At the hybrid DFT (HSE06) level, CdBr3 in C2 (remark: doubtful: it relaxed to a cell whose proportions differ from the given one's by over 8%) shows a volume of 41.3 Å³ per atom.